DFT results

At the HSE06 + SOC level, As for Si in plane 3 (site 1, with 4 Si as neighbours) at a contact of amorphous Ni0.50Si0.50 on Si, sample 3 shows a segregation energy E_seg from the bulk of -0.91 eV and a change in electron Schottky barrier height of -0.931 eV.
At the the mean of r2SCAN and BEEF-vdW level, O on 2 ML Pt/Pd(111) shows an O adsorption energy at 1/4 ML coverage of -1.06 eV and a ΔE for exchanging the top two layers in the presence of oxygen of 0.00 eV atom⁻¹.
According to r2SCAN (our DFT code, on a learned potential's structure, mesh ang: 24), a Σ11(113) iridium boundary with its compressed lattice site occupied by Si solute has a segregation energy normalised per defect of -0.36 eV.
According to BEEF-vdW (VASP, free layers: 2, k points: 12, layers: 4), oxygen on a monolayer of Hf on Nb on Hf(0001) (remark: may be unconverged) has a work function change at 1/4 ML of -0.06 eV.
At the r²SCAN level, B substituting for Si in atomic plane 3 of the interface between amorphous Ti0.62(Si,Ge)0.38 and Si0.5Ge0.5 (site 2, coordinated by 2 Ge and 2 Si, sample 1) shows a change in volume relative to the undoped structure of -11.2 Å³, an E_res after dopant removal of 4e-05 eV and an unrecovered volume change after removing the dopant (magnitude) of 0.028 Å³.
According to CCSD(T) at the basis limit, SiF2 leaving F3Si-SiF3 has a reaction barrier of 2.087 eV and a net energy change on reaction of 1.121 eV.
At the HSE06 (VASP, on a learned potential's structure, mesh: 2) level, Li hopping along O-Si⁴⁺-O at a Si(001)/SiO2 interface, model B (around 20: Si-O-Si 149° and 144°) at -1.5% strain shows a defect formation energy relative to the atom in c-Si of -0.87 eV.
At the r²SCAN level, a (10-13) grain boundary in Ru with C in hole 1 and C in hole 3 shows a segregation energy normalised per defect of -0.83 eV, a grain-boundary energy γ_GB of -0.4 J/m2, a grain boundary expansion of 0.538 Å and a grain boundary specific resistivity of 0.663 fΩ m².
According to CCSD(T) at the basis limit, the oxidative addition of the H3Si–SeH bond to SiH(CH3) has an activation barrier for insertion of -31.04 kJ/mol and an energy change of the reaction of -232.77 kJ/mol.
At the r2SCAN (VASP, on a learned potential's structure, cutoff ev: 450, mesh ang: 32, semicore: True) level, Mo Σ3(112) with substitutional O at one expanded GB site in a cell of 2 times the boundary area shows a segregation energy normalised per defect of -0.2 eV.
According to BEEF-vdW (VASP), O_ads on Co(0001) covered with one monolayer of Ni (strain = +1.5%) has an O adsorption energy at 1/4 ML coverage of -2.05 eV and a work function change at 1/4 ML of 0.90 eV.
At the HSE06 + SOC level, As substituting for Si in plane 5 (site 4, 4 Si neighbors) at the a-Ti0.50Si0.50/Si interface, sample 14 shows a segregation energy E_seg from the bulk of -0.32 eV and a change in electron Schottky barrier height of -0.700 eV.
At the r2SCAN (CP2K, on a learned potential's structure) level, F hopping along O-Si⁴⁺-O in amorphous SiO2, model E (around 33: Si-O-Si 121° and 164°) with charge -1 shows a migration barrier of 2.41 eV.
According to HSE06 (our DFT code, free layers: 2, k points: 12, layers: 4), oxygen on Tc(0001) at -2% strain has an O adsorption energy at 1/4 ML coverage of -3.50 eV, a differential O adsorption energy from 1/4 to 1/2 ML of -3.19 eV and a work function change at 1/4 ML of 0.42 eV.
At the r2SCAN (our DFT code, on a learned potential's structure, mesh ang: 32) level, a Σ5(210) grain boundary in Mo with its roomy atom taken out and its tight atom taken out shows a segregation energy normalised per defect of -2.38 eV and a grain-boundary energy γ_GB of 3.28 J/m2.
According to the mean of r2SCAN and BEEF-vdW, oxygen on a monolayer of Os on Ru on Os(0001) has a differential O adsorption energy from 1/2 to 1 ML of -1.50 eV and a ΔE for exchanging the top two layers in the presence of oxygen of -0.13 eV atom⁻¹.
At the CCSD(T) at the basis limit level, the oxidative addition of the H3Si–SiH3 bond to GeH2 shows an activation barrier for insertion of 13.25 kJ/mol and an energy change of the reaction of -182.39 kJ/mol.
At the the mean of r2SCAN and BEEF-vdW level, O2 on clean V(110) shows an O2 dissociation barrier height of 0.00 eV, an O2 dissociative chemisorption energy of -10.29 eV and a surface work function (WF) before interaction with the incident O2 of 4.93 eV.
According to r²SCAN, S for Si in plane 1 (site 2, with 2 Ti and 3 Si as neighbours) at a contact of amorphous Ti0.50Si0.50 on Si, sample 13 has a change in volume relative to the undoped structure of 6.33 Å³, an E_res after dopant removal of 0.00015 eV and an unrecovered volume change after removing the dopant (magnitude) of 0.41 Å³.
At the BEEF-vdW (Quantum ESPRESSO, free layers: 2, k points: 12, layers: 4) level, oxygen on Ag(111) at -4% strain shows an O adsorption energy at 1/4 ML coverage of -0.09 eV and a work function change at 1/4 ML of 1.71 eV.
At the HSE06 (our DFT code, on a learned potential's structure, mesh ang: 22) level, a Σ19(331) grain boundary in Cu shows a grain-boundary energy γ_GB of 0.792 J/m2.
At the r2SCAN (VASP, relaxed) level, P substituting for Si in plane 2 (site 2, 4 Si neighbors) at the a-Ni0.50Si0.50/Si interface, sample 2 shows a segregation energy E_seg from the bulk of -0.67 eV, a change in electron Schottky barrier height of -0.397 eV and a change in volume relative to the undoped structure of -1.38 Å³.
According to r2SCAN (our DFT code, on a learned potential's structure, lead ang: 30, mesh ang: 28, transmission mesh ang: 130), the Ru(20-21) GB has a grain boundary specific resistivity of 0.476 fΩ m².
According to CCSD(T) at the basis limit, the oxidative addition of the H3Si–SiH3 bond to InBr has an activation barrier for insertion of 200.20 kJ/mol, an energy change of the reaction of 17.52 kJ/mol and a singlet–triplet gap of the inserting species of 317.44 kJ/mol.
At the HSE06 (CP2K, on relaxed structures, force limit: 0.15, mesh: 1, spin orbit: False) level, Ga hopping along Si⁰-Si³⁺-O at a Si(110)/SiO2 interface, model A (entry 34: Si-Si 2.42 Å, Si-O-Si 143°) shows a migration barrier of 1.74 eV.
According to HSE06 (CP2K, on relaxed structures), Si migration along the Si⁰-Si²⁺-O path at the Si(110)/SiO2 interface (model H, entry 9, Si-Si bond length 2.36 Å, Si-O-Si bond angle 122°) has a defect formation energy relative to the atom in c-Si of 2.74 eV.
According to BEEF-vdW (VASP, free layers: 2, k points: 12, layers: 4), chemisorbed oxygen on Ir(111) with +1% lattice strain has an O adsorption energy at 1/4 ML coverage of -1.54 eV and a work function change at 1/4 ML of 0.22 eV.
According to BEEF-vdW (VASP), O adsorbed on monolayer Pt on Ir(111) after exposure to 100 L of O2 at 300 K has an adsorption energy of the last-adsorbed oxygen atoms of -0.55 eV and a mean adsorption energy of oxygen of -0.47 eV.
At the r2SCAN (our DFT code, on a learned potential's structure, grain ang: 14, mesh ang: 32, relaxed ang: 10) level, a Σ5(310) grain boundary in Cu (structure 2) with C at interstitial site 2 shows a segregation energy normalised per defect of -0.23 eV.
At the HSE level, the O–Si⁴⁺–S diffusion pathway (ending at S in place of O) for sulfur around site 70 in amorphous SiO2 (model E, Si–O–Si angles of 129° and 126°) shows a migration barrier of 1.59 eV.
At the r2SCAN (VASP, relaxed, k points: 4) level, P substituting for Si in plane 3 (site 1, 4 Si neighbors) at the a-Ti0.33Si0.67/Si interface, sample 2 shows a segregation energy E_seg from the bulk of -0.65 eV, a change in electron Schottky barrier height of -0.539 eV and a change in volume relative to the undoped structure of -1.27 Å³.
According to r2SCAN (VASP, unrelaxed, k points: 2), P for Si in plane 1 (site 3, with 4 Ti and 2 Si as neighbours) at a contact of amorphous Ti0.50(Si,Ge)0.50 on Si0.5Ge0.5, sample 6 has a segregation energy E_seg from the bulk of -1.47 eV and a change in electron Schottky barrier height of -0.058 eV.